DFT results

r2SCAN+U run on Cr3YBa2O7 (Pmmm), temperature: 300 K finished: lattice thermal conductivity along the a axis within a single 100 nm grain = 4.3 W/mK, lattice contribution to the thermal conductivity along b within one grain of size 100 nm = 5.0 W/mK, lattice thermal conductivity along the c axis within a single 100 nm grain = 3.3 W/mK